First-principles data

MoNCl4* decomposition to MoNCl3* + Cl* over Mo/N-terminated β-Mo2N(001) by rev-vdW-DF2 => Mo-Cl distance in the transition state (breaking bond) 3.26 Å, magnitude of the transition state's imaginary frequency (rigid slab) 107 cm-1, net Bader charge on the adsorbate in the transition state -2.41 e, zero-point correction to the forward barrier -0.01 eV
the reaction MoOCl4* → MoOCl3* + Cl* on Si-terminated tetragonal MoSi2(112) precovered with 12.1 O per nm², 1.24 nm² cell by rev-vdW-DF2 (remark: the layer has a lower arrangement that the search missed; the surface itself rearranges; may include a further rebuilding of the surface) => Mo-Cl distance in the transition state (breaking bond) 3.48 Å, magnitude of the transition state's imaginary frequency (rigid slab) 21 cm-1, net Bader charge on the adsorbate in the transition state -1.24 e, zero-point correction to the forward barrier -0.01 eV
MoCl5(ads) → MoCl4(ads) + Cl(ads) on Mo(110) at a Cl precoverage of 5.3 nm⁻², periodic surface cell of 1.12 square nanometres by rev-vdW-DF2 (remark: the layer rearranges into a higher form than its reference, and a lower one may exist; the barrier may be too low, as DFT didn't follow the whole path) => Mo-Cl distance in the transition state (breaking bond) 3.19 Å, magnitude of the transition state's imaginary frequency (rigid slab) 25 cm-1, net Bader charge on the adsorbate in the transition state -1.59 e, zero-point correction to the forward barrier 0.00 eV